Zn on Ga's site with added H near the interface of Al2O3 on cation-terminated In0.5Ga0.5As(001), 3.4 Å into the In0.5Ga0.5As from interface 1, the upper cation-terminated (001) face of In0.5Ga0.5As against Al2O3
functional: HISS
remark: one site in one model; shallow levels aren't counted
lowest-energy charge state over the entire In$_{0.5}$Ga$_{0.5}$As bandgap: 0.00 e